Computed values

* Ca3SSe2 (space group P-6m2): HSE06@PBE computed minimum vertical band gap 3.822 eV